Simulation summary

According to r2SCAN+D3(BJ), Al2Ga3InP6 (Cm, monoclinic) (remark: doubtful: it includes the strain energy of another functional's geometry) has an energy of mixing from InGaP2 and AlGaP2 in the Cm structure of -1.164 meV/atom.